| Compound | Symmetry | System | Theory | Remark | Result |
|---|---|---|---|---|---|
| germanium (100)-(2×1) surface with one SH group and one hydrogen atom per dimer and the groups lined up on one side of the row | - | those unreacted S-H bonds that were held in place (1 per cell) around the step S-H* + Hf(NMe2)4 → S-Hf(NMe2)3* + HNMe2, 1.3 nm² cell | finite-field PBEsol | not checked against measurements; the product may have lower forms; each bond is taken as a local mode | summed infrared intensity of their stretches (after the step, field normal to the surface) 0.0 km/mol |
| wurtzite AlN | P63mc, hexagonal | Ti incorporated on the Al sublattice next to Ge incorporated on the Al sublattice, charge -1, spin 1/2, about Cs symmetry, nucleus: N with 3 Al at 1.86 to 1.88 Å and 1 Ti at 2.06 Å, 2.06 Å from the atom with the most spin, mean of 2 alike | r2SCAN on HSE06 geometries | in a test radical the isotropic part was over 25% off the all-electron value | isotropic ¹⁴N hyperfine coupling a 0.32 MHz; axial ¹⁴N hyperfine coupling b (A∥ = a + 2b) 1.14 MHz |
| CH3CH2OH(a) → CH3CHOH(a) + H(a) on the Ru(0001) surface with a preadsorbed chlorine density of 5.9 atoms/nm² | - | 1.02 nm² cell | RPBE//rev-vdW-DF2 | - | activation barrier from the adsorbed reactant 1.28 eV; reverse activation barrier from the separately adsorbed products 0.50 eV; energy of the transition state less that on the clean surface, both relative to the gas 0.30 eV |
| rock-salt Al0.75Sc0.25N co-doped with 2.08 at.% Mg and 2.08 at.% Si (cation basis) | - | stress-free, one quasi-random Al34Sc12SiMgN48 cell | r2SCAN+rVV10 | not checked against measurements | lattice constant a 4.171 Å |
| near-interface V_N–H defect in the Al2O3/GaN(0001) stack | - | 4.1 Å into the GaN from interface 1, the Ga face, (0001), of GaN against Al2O3 | HSE06 | one site in one model; a metastable level; the passivant doesn't stay bonded at the defect; its depth differs with its charge; this method missed its lab check | transition level above valence band of GaN (+4/+3) 0.39 eV |
| acidic hydrolysis of Si(OH)3-F with H3O⁺ in aqueous solution (Si–F bond scission) | - | 2 further explicit waters, etchant at 1 mol/L, associative path | r2SCAN-D4/SMD//B3LYP-D4 | this method missed its lab check; the change with temperature is unreliable; probably too high, as the hydronium must stay beside the bond | log10 of the Eyring rate per bond in s⁻¹ (80 °C, 1 mol/L of etchant) -0.7; log10 of the Eyring rate per bond in s⁻¹ (160 °C, 1 mol/L of etchant) 0.3 |
| ZB InP | - | P antisite on the In site next to Mg incorporated on the In sublattice, charge -1, C1 symmetry, local vibrational mode: the 3rd highest of 14 found about its light atoms | HSE06 at r2SCAN's lattice | further local modes may be missing | harmonic wavenumber (64-site cell, one k-point) 372 cm-1 |
| amorphous In-Ga-Zn oxide (In:Ga:Zn = 2:3:1) | - | O atom (neighbours In at 2.08 Å (which has 6 O), In at 2.09 Å (6 O), In at 2.14 Å (6 O)), defect-free, quenched sample 7, 1 eV broadening, energy scale calibrated to ZnO's measured peak | LAK with a full core hole on r2SCAN geometries | such values missed their lab check; a learned potential made the glass | onset of the O K-edge absorption (where the cross-section reaches 0.25 Mb) 531.59 eV; centroid of the O K-edge absorption (over 528 to 548 eV) 538.44 eV; peak energy of the O K-edge absorption (1st of 2 peaks) 533.3 eV; peak energy of the O K-edge absorption (2nd of 2 peaks) 538.5 eV |
| gaseous Mo(EtCp)2H2 | - | name: bis(ethylcyclopentadienyl)dihydridomolybdenum | G0W0@ωB97X-D3(BJ)//ωB97X-D3(BJ) | not checked against measurements | binding energy of occupied level 1 (counted from the highest, with levels of like energy grouped) 6.1 eV; binding energy of occupied level 2 (counted from the highest, with levels of like energy grouped) 8.6 eV; binding energy of occupied level 3 (counted from the highest, with levels of like energy grouped) 9.0 eV; binding energy of occupied level 4 (counted from the highest, with levels of like energy grouped) 9.2 eV; binding energy of occupied level 5 (counted from the highest, with levels of like energy grouped) 9.3 eV; binding energy of occupied level 6 (counted from the highest, with levels of like energy grouped) 9.5 eV |
| bare β-Ga2O3(010) | - | Ta atom (in Cl4Ta; bonded to 4 Cl, and to 2 O of the surface) of reacted TaCl5 (split into Cl4Ta (on Ga and O) and Cl (on Ga)), coverage 0.73 per nm² | HSE06 ΔSCF on r2SCAN+rVV10 geometries | not checked against measurements; the surface is metastable, as it has a lower form; other products may be lower; less sure, as electrons probably drifted into a level that the hole pulls down; less sure for a transition metal in a compound | core-level Ta 4f7/2 binding-energy shift (relative to Ta bonded to 5 Cl in gaseous TaCl5) -1.31 eV |
| reaction H2* + Cl* → HCl* + H* on Al-terminated NiAl(100) | - | - | RPBE//rev-vdW-DF2 | only an estimate, as no saddle converged; a reactant or product has no intact minimum | activation barrier from the separately adsorbed reactants 1.50 eV |
| the reaction Hf(NH3)I* → Hf(NH2)I* + H* on Hf/N-terminated HfN(100) | - | - | harmonic transition-state theory on optB88-vdW//rev-vdW-DF2 | the same calculation in rev-vdW-DF2 missed its lab check on barriers; the barrier may be too low, as DFT didn't follow the whole path | log10 of the forward rate constant in s⁻¹ (200 °C) 9.7; log10 of the forward rate constant in s⁻¹ (300 °C) 10.1; log10 of the forward rate constant in s⁻¹ (400 °C) 10.4; log10 of the backward rate constant in s⁻¹ (300 °C, per site at unit coverages) -6.4 |